{"formula": "Al2WMo", "sg": "No. 99", "xc": "DFT-r2SCAN", "DOS within ~0.2 eV of EF [states/eV per atom]": 0.420, "mean Fermi speed [10⁵ m/s]": 5.036, "polarization-averaged intraband plasma energy [eV]": 4.493, "intraband plasma energy for polarisation parallel to the basal plane [eV]": 5.018, "free-carrier plasma energy in the c direction [eV]": 3.195, "direction-averaged ρλ [10⁻¹⁶ Ω m²]": 14.07}
{"formula": "ZrAl3-type Pd3In", "sg": "I4/mmm", "case": "+2% uniaxial strain along [001], other dimensions held", "xc": "DFT-HSE06", "DOS within ~0.2 eV of EF [states/eV per atom]": 0.145, "strain energy Es [meV/atom]": 3.755, "uniaxial stress σ (positive in tension) [GPa]": 3.645}
{"formula": "WRu2Ni", "sg": "No. 123", "case": "uniaxial strain ε = +1% along [001]", "xc": "DFT-PBEsol", "DOS within ~0.2 eV of EF [states/eV per atom]": 0.609, "mean Fermi speed [10⁵ m/s]": 4.468, "strain energy Es [meV/atom]": 1.022, "uniaxial stress σ (positive in tension) [GPa]": 2.565}
{"formula": "Ti2Nb2N3", "sg": "I4/mmm", "case": "on the lattice of Ti2Mo2N3", "xc": "vdW-DF-cx", "DOS within ~0.2 eV of EF [states/eV per atom]": 0.455}
{"formula": "HfNbZn6", "sg": "No. 123", "xc": "DFT-HSE06", "DOS within ~0.2 eV of EF [states/eV per atom]": 0.392}
{"formula": "CaNi2P2", "sg": "No. 139", "xc": "DFT-r2SCAN", "DOS within ~0.2 eV of EF [states/eV per atom]": 0.423}
{"formula": "BaPtGaSn2", "sg": "I4mm", "xc": "optB86b-vdW", "DOS within ~0.2 eV of EF [states/eV per atom]": 0.352}
{"formula": "YScCuAg", "sg": "F-43m", "case": "on the lattice of YScAuAg", "xc": "rSCAN", "DOS within ~0.2 eV of EF [states/eV per atom]": 0.648, "mean Fermi speed [10⁵ m/s]": 4.881}